Simulation summary

According to r²SCAN+rVV10 with PBEsol's Born charges and ε∞, rutile TiO2 with 2 Al for Ti and 1 O vacancy in 8 formula units (lowest arrangement found, (001) film at +1% biaxial strain, space group Cm, the ideal rutile cell's axes a ≤ b, single domain at 0 K and fixed strain) (remark: this method missed its lab check; undoped rutile TiO2 comes out much too soft) has a lowest principal static dielectric constant of 26.8, a median eigenvalue of the static permittivity tensor ε<sub>s</sub> of 29.5 and a maximum static dielectric eigenvalue ε<sub>max</sub> of 70.8. According to ωB97M-V//ωB97X-D3(BJ), the gas-phase dissociative electron attachment e⁻ + EtSH → C2H5⁻ + SH (parent molecule: ethanethiol) (remark: not checked against measurements) has a thermodynamic threshold (T = 0 K) of 3.38 eV. According to ωB97M-V//r²SCAN+rVV10, the ligand transfer O* + Hhfac → O-H* + hfac*, which hands hfac to a top Hf atom (originally bonded to 6 O) on pristine monoclinic HfO<sub>2</sub>(-111) (surface unit cell of 1.31 nm²) (remark: not checked against measurements) has an E<sub>ads</sub> before reaction (negative = bound) of -1.42 eV, an energy of the product relative to the separated reactants of -2.61 eV and a reaction energy (from the separated reactants to the product, in the surface's lowest form found) of -3.35 eV. According to hybrid DFT (HSE06), the complex formed by a germanium atom occupying an aluminum lattice site and an oxygen-site vacancy in corundum (alumina) (charge 0, spin 1/2, about C1 symmetry, nucleus: O with 4 Al at 1.86 to 1.99 Å, 3.82 Å from the atom with the most spin) has a ¹⁷O isotropic hyperfine coupling constant of -32.0 MHz, a uniaxial hyperfine constant b of the oxygen-17 nucleus (A∥ = a + 2b) of -3.65 MHz, a ¹⁷O quadrupole coupling constant of 2.40 MHz, a quadrupolar asymmetry parameter η<sub>Q</sub> of 0.38, an atomic spin population (Voronoi partitioning) of 0.035 electrons and a s-projected spin magnetization within the atom's PAW sphere of 0.003 electrons. According to harmonic transition-state theory on optB88-vdW//rev-vdW-DF2, Ru(acac)2 + O → Ru(CH<sub>3</sub>C(O)CHC(CH<sub>2</sub>)O)(acac) + OH (all species adsorbed on Ru(10-11)) (acac: acetylacetonate) (remark: the same calculation in rev-vdW-DF2 missed its lab check on barriers) has a common logarithm of the rate constant of the forward reaction in s⁻¹ per site, at 200 °C and unit coverages of 2.0, a common logarithm of the rate constant of the forward reaction in s⁻¹ per site, at 300 °C and unit coverages of 3.7, a common logarithm of the rate constant of the forward reaction in s⁻¹ per site, at 400 °C and unit coverages of 5.0 and a log₁₀(k_−1/s⁻¹), reverse step, per site with θ = 1 for each reacting adsorbate, T = 300 °C of 3.5. According to optB88-vdW//rev-vdW-DF2, the reaction cyclo[C(CHCH3)CHCHCHCH]* → cyclo[C(CHCH2)CHCHCHCH]* + H* on Mo(110) (remark: not checked against measurements) has a reaction energy with each species adsorbed separately of -0.74 eV. According to DFT-PBEsol, Si diffusion in bulk fcc Cu (remark: the same calculation in r2SCAN missed its lab check) has a Q (formation + migration) of 1.87 eV. At the ωB97M-V//ωB97X-D3(BJ) level, gaseous Sn(tBu)(NMe2) (name: (tert-butyl)(dimethylamido)tin) shows a Sn 5p weight in the hole orbital created by vertical ionization of 40 %, a C 2p weight in the hole orbital created by vertical ionization of 34 %, a Sn 5s weight in the hole orbital created by vertical ionization of 12 %, a H 1s weight in the hole orbital created by vertical ionization of 9 % and an rms radius of the hole orbital for vertical ionization of 2.1 angstrom.